| Compound | Space group | Case | Method | Remark | Result |
|---|---|---|---|---|---|
| bare Cu(111) | - | surface Cu atom (bonded to 9 Cu, and to Ga of the adsorbate; level with the adsorbate-free surface's top heavy atom; one of 3 alike) beside intact adsorbed GaMe, coverage 1.14 per nm² | r²SCAN on r²SCAN+rVV10 geometries | - | Bader charge of Cu (ground state) -0.11 e; Bader charge of Cu (with the core hole, counting its charge) 0.39 e |
| RuTi | Pm-3m | Cu migration by the vacancy mechanism, on Ti's site, paired with a vacancy of Ti | r2SCAN meta-GGA | - | Bader charge of Cu (at the transition state) -0.10 e; magnetic moment of Cu (at the transition state) 0.0 μB; relaxation volume (at the transition state) -3.9 Å³; shortest Cu-Ru distance (at the transition state) 2.68 Å; shortest Cu-Ti distance (at the transition state) 2.95 Å |
| Cu atom inserted into amorphous Y₂Si₂O₇ | - | 0 charge state, average over supercells | r2SCAN meta-GGA | a learned potential made the glass; charge or spin leaves the guest in some cells; a saddle is unconfirmed | Bader charge of Cu (at the transition state of migration) 0.38 e; net spin moment (at the transition state of migration) 1 μB; distance from Cu to its nearest atom (at the transition state of migration) 2.08 Å; strain energy of the glass (at the transition state of migration) 1.22 eV |
| W (wolfram) | Pm3̄n, #223 | substitutional copper (Cu_W), most favorable crystallographically distinct site | r2SCAN meta-GGA | - | Bader charge of Cu -0.46 e; magnetic moment of Cu 0.0 μB; relaxation volume -5.1 Å³; shortest Cu-W distance 2.79 Å |
| individual Cu atom on a free-standing graphene membrane with one C vacancy, its 3 undercoordinated neighbours replaced by N | - | at its adsorption site | r²SCAN+rVV10 | - | Bader charge of Cu 0.70 e; Hirshfeld moment of Cu 0.00 μB; net spin moment 0 μB; shortest Cu-N distance 1.92 Å |
| additional copper atom in an amorphous SiBCN matrix containing 8% hydrogen | - | +1 charge state, average over supercells | r2SCAN meta-GGA | the glass is a bond-switching model | Bader charge of Cu (at the transition state of migration) 0.63 e; net spin moment (at the transition state of migration) 0 μB; distance from Cu to its nearest atom (at the transition state of migration) 2.02 Å; strain energy of the glass (at the transition state of migration) -0.22 eV |
| Nb | Im-3m | Cu migration by the interstitial mechanism | r2SCAN meta-GGA | - | Bader charge of Cu (at the transition state) -1.12 e; magnetic moment of Cu (at the transition state) 0.0 μB; relaxation volume (at the transition state) 19.3 Å³; shortest Cu-Nb distance (at the transition state) 2.29 Å |
| Cu2O | Pn-3m | interstitial H, charge +1, atom: Cu with 2 O at 1.88 to 1.93 Å and 5 Cu at 2.40 to 2.50 Å, part of the defect | r2SCAN meta-GGA | - | Bader charge of Cu (ground state) 0.45 e; change in the Bader charge of Cu (from the perfect crystal) -0.10 e |
| Rh (metallic rhodium) | Fm3̄m, #225 | substitutional Cu on the Rh site at the (111) intrinsic stacking fault | r2SCAN meta-GGA | - | Bader charge of Cu (on the site nearest the fault plane) 0.24 e; distance from Cu to its nearest atom (on the site nearest the fault plane) 2.673 Å; Bader charge of Cu (far from the fault) 0.24 e; distance from Cu to its nearest atom (far from the fault) 2.68 Å; relaxation volume (far from the fault) -1.6 Å³ |
| Ru (elemental ruthenium) | P6₃/mmc, #194 | Cu substituting for Ru at the (101̄1) coherent twin boundary | r2SCAN meta-GGA | - | Bader charge of Cu (on the tighter site in the fault plane) 0.03 e; distance from Cu to its nearest atom (on the tighter site in the fault plane) 2.536 Å; Bader charge of Cu (far from the fault) 0.07 e; distance from Cu to its nearest atom (far from the fault) 2.652 Å; relaxation volume (far from the fault) -1.2 Å³ |
| Cu atom inserted into amorphous Sc₂O₃ | - | charge state +2, ground-state site in each structural model, averaged over models | r2SCAN meta-GGA | a learned potential made the glass | Bader charge of Cu 1.06 e; net spin moment 1 μB |
| MoP | P-6m2 | Cu migration by the vacancy mechanism, on P's site, paired with a vacancy of P | r2SCAN meta-GGA | - | Bader charge of Cu (in the lowest state) -0.35 e; magnetic moment of Cu (in the lowest state) 0.0 μB; relaxation volume (in the lowest state) -4.8 Å³; shortest Cu-Mo distance (in the lowest state) 2.52 Å; shortest Cu-P distance (in the lowest state) 3.11 Å |
| V₂N (divanadium nitride) | P3̄1m, #162 | copper atom occupying a nitrogen lattice site (Cu_N), most favorable crystallographically distinct site | r2SCAN meta-GGA | - | Bader charge of Cu -1.23 e; magnetic moment of Cu 0.0 μB; relaxation volume 10.7 Å³; shortest Cu-V distance 2.15 Å |
| an extra Cu atom in amorphous SiOCN with 11% H | - | charge 0, mean over cells | r2SCAN meta-GGA | the glass is a bond-switching model | Bader charge of Cu (at the start of migration) 0.26 e; net spin moment (at the start of migration) 1 μB; distance from Cu to its nearest atom (at the start of migration) 1.96 Å; strain energy of the glass (at the start of migration) 2.35 eV |
| ZnO (zinc monoxide) | P6₃mc, #186 | Cu_Zn at the (0001) I2 stacking fault, defect charge of -1 | r2SCAN meta-GGA | the charge may not stay on the guest | Bader charge of Cu (on the site nearest the fault plane) 0.85 e; distance from Cu to its nearest atom (on the site nearest the fault plane) 1.986 Å; Bader charge of Cu (far from the fault) 0.91 e; distance from Cu to its nearest atom (far from the fault) 1.978 Å |
| an extra Cu atom in amorphous GeS2 | - | charge +1, mean over cells | r2SCAN meta-GGA | a learned potential made the glass; the guest binds to a flaw of the glass in some cells | Bader charge of Cu (at the start of migration) 0.55 e; net spin moment (at the start of migration) 0 μB; distance from Cu to its nearest atom (at the start of migration) 2.20 Å; strain energy of the glass (at the start of migration) 0.32 eV |
| ZrB₂ (zirconium boride) | P6/mmm, #191 | copper atom occupying a zirconium lattice site (Cu_Zr) | r2SCAN meta-GGA | - | Bader charge of Cu 0.43 e; magnetic moment of Cu 0.0 μB; relaxation volume -2.3 Å³; shortest Cu-B distance 2.23 Å |
| WSi₂ (tungsten silicide) | I4/mmm, #139 | copper atom occupying a silicon lattice site (Cu_Si) | r2SCAN meta-GGA | - | Bader charge of Cu -0.18 e; magnetic moment of Cu 0.0 μB; relaxation volume 0.7 Å³; shortest Cu-Si distance 2.50 Å; shortest Cu-W distance 2.66 Å |
| Cu atom inserted into amorphous Al₃O₃N | - | +1 charge state, average over supercells | r2SCAN meta-GGA | a learned potential made the glass | Bader charge of Cu (at the start of migration) 0.55 e; net spin moment (at the start of migration) 0 μB; distance from Cu to its nearest atom (at the start of migration) 1.87 Å; strain energy of the glass (at the start of migration) 0.79 eV |
| an extra Cu atom in porous organosilicate glass (SiCOH) with two methyl groups to three Si | - | charge 0, mean over cells | r2SCAN meta-GGA | the glass is a bond-switching model | Bader charge of Cu (at the start of migration) 0.05 e; net spin moment (at the start of migration) 1 μB; distance from Cu to its nearest atom (at the start of migration) 2.09 Å; strain energy of the glass (at the start of migration) 0.08 eV |
| Cu atom inserted into amorphous La₂Hf₂O₇ | - | +1 charge state, average over supercells | r2SCAN meta-GGA | a learned potential made the glass | Bader charge of Cu (at the start of migration) 0.64 e; net spin moment (at the start of migration) 0 μB; distance from Cu to its nearest atom (at the start of migration) 1.88 Å; strain energy of the glass (at the start of migration) 0.86 eV |
| TiN (titanium(III) nitride) | Fm3̄m, #225 | copper diffusing interstitially | r2SCAN meta-GGA | - | Bader charge of Cu (at the transition state) 0.36 e; magnetic moment of Cu (at the transition state) 0.0 μB; relaxation volume (at the transition state) 18.6 Å³; shortest Cu-N distance (at the transition state) 1.77 Å; shortest Cu-Ti distance (at the transition state) 2.08 Å |
| an extra Cu atom in amorphous ZrO2 | - | charge +1, mean over cells | r2SCAN meta-GGA | a learned potential made the glass | Bader charge of Cu (at the start of migration) 0.71 e; net spin moment (at the start of migration) 0 μB; distance from Cu to its nearest atom (at the start of migration) 1.92 Å; strain energy of the glass (at the start of migration) 0.64 eV |
| an extra Cu atom in amorphous Hf2Si2O5N2 | - | charge +1, mean over cells | r2SCAN meta-GGA | a learned potential made the glass | Bader charge of Cu (at the transition state of migration) 0.66 e; net spin moment (at the transition state of migration) 0 μB; distance from Cu to its nearest atom (at the transition state of migration) 1.84 Å; strain energy of the glass (at the transition state of migration) 0.89 eV |
| an extra Cu atom in amorphous GeO2 | - | charge +1, mean over cells | r2SCAN meta-GGA | a learned potential made the glass | Bader charge of Cu (at the start of migration) 0.74 e; net spin moment (at the start of migration) 0 μB; distance from Cu to its nearest atom (at the start of migration) 1.88 Å; strain energy of the glass (at the start of migration) 0.50 eV |
| an extra Cu atom in amorphous MgAl2O4 | - | charge +2, mean over cells' lowest sites | r2SCAN meta-GGA | a learned potential made the glass | Bader charge of Cu 1.15 e; net spin moment 1 μB |
| Cu atom inserted into amorphous Si₃N₄ | - | +1 charge state, average over supercells | r2SCAN meta-GGA | a learned potential made the glass; the guest binds to a flaw of the glass in some cells | Bader charge of Cu (at the start of migration) 0.60 e; net spin moment (at the start of migration) 0 μB; distance from Cu to its nearest atom (at the start of migration) 1.92 Å; strain energy of the glass (at the start of migration) 0.53 eV |
| free-standing monolayer 1T-PtSe₂ with one Pt vacancy and one adsorbed Cu atom | - | where the adatom comes to rest after approaching the upper face | r²SCAN+rVV10 | - | Bader charge of Cu 0.40 e; shortest Cu-Se distance 2.35 Å |
| IrO2 | P42/mnm | Cu migration by the vacancy mechanism, on Ir's site, paired with a vacancy of Ir | r2SCAN meta-GGA | a structure wasn't relaxed in its final electronic state | Bader charge of Cu (in the lowest state) 1.36 e; magnetic moment of Cu (in the lowest state) 0.75 μB; relaxation volume (in the lowest state) -5.2 Å³; shortest Cu-O distance (in the lowest state) 1.94 Å |
| TaN (tantalum(III) nitride) | P6̄m2, #187 | copper diffusing interstitially | r2SCAN meta-GGA | - | Bader charge of Cu (in the lowest state) -0.22 e; magnetic moment of Cu (in the lowest state) 0.0 μB; relaxation volume (in the lowest state) 13.8 Å³; shortest Cu-N distance (in the lowest state) 1.86 Å; shortest Cu-Ta distance (in the lowest state) 2.36 Å |
| HfC (hafnium(IV) carbide) | Fm3̄m, #225 | vacancy-assisted copper migration, C-site substitutional–vacancy pair, vacancy also on the C site | r2SCAN meta-GGA | - | Bader charge of Cu (at the transition state) -0.84 e; magnetic moment of Cu (at the transition state) 0.0 μB; relaxation volume (at the transition state) 15.9 Å³; shortest Cu-C distance (at the transition state) 2.03 Å; shortest Cu-Hf distance (at the transition state) 2.45 Å |
| GaN (gallium mononitride) | P6₃mc, #186 | Cu_i at the (112̄0) prismatic stacking fault (PSF), R = 1/2[11̄01], q = +1 | r2SCAN meta-GGA | - | Bader charge of Cu (on the lowest site in the fault) 0.46 e; distance from Cu to its nearest atom (on the lowest site in the fault) 1.93 Å; Bader charge of Cu (far from the fault) 0.46 e; distance from Cu to its nearest atom (far from the fault) 1.991 Å |